{"compound": "Sr4AuZn3", "space_group": "Pmm2", "method": "r²SCAN", "ΔEf [eV per atom]": -0.36}
{"compound": "K3Au3Br8", "space_group": "No. 15", "method": "r2SCAN+rVV10", "ΔEf [eV per atom]": -0.97}
{"compound": "antiperovskite Mn3InN", "method": "r²SCAN", "ΔEf [eV per atom]": -0.34}
{"compound": "NiTi8Sn7F48", "space_group": "No. 225", "method": "PBE0", "ΔEf [eV per atom]": -3.11}
{"compound": "Hf2Nb2C3", "space_group": "No. 12", "method": "r²SCAN", "ΔEf [eV per atom]": -0.85}
{"compound": "YCuOSe", "space_group": "No. 129", "method": "PBE0", "ΔEf [eV per atom]": -2.18}
{"compound": "Cu2GaBO4", "space_group": "I-4", "method": "r²SCAN", "ΔEf [eV per atom]": -1.49}
{"compound": "TmPt5", "space_group": "No. 65", "method": "r²SCAN", "ΔEf [eV per atom]": -0.75}